Computed values

Calculations on a sulfur dopant on an oxygen site in tetragonal zirconium germanate (space group I41/amd, tetragonal) (1 out of 24) with r²SCAN+rVV10 yield a computed maximum bandgap in the neighbourhood of the Fermi energy of 4.109 eV and a computed electronic gap between occupied and empty levels of 4.109 eV.

Calculations on a neutral oxygen self-interstitial in cubic BiScBa2O6 (space group Fm-3m, cubic) (supercell of 30 atoms) with DSH yield a computed maximum bandgap in the neighbourhood of the Fermi energy of 4.785 eV and a computed electronic gap between occupied and empty levels of 4.785 eV.

With DD-PBE0, we obtain for monoclinic Cd2CaCs2S4 (space group C2/m, monoclinic) a computed maximum bandgap in the neighbourhood of the Fermi energy of 3.626 eV and a computed electronic gap between occupied and empty levels of 3.626 eV.

Calculations on trigonal ordered Ga0.125Al0.875P (space group P3m1, trigonal) with DD-PBE0 yield a computed maximum bandgap in the neighbourhood of the Fermi energy of 2.470 eV and a computed electronic gap between occupied and empty levels of 2.470 eV.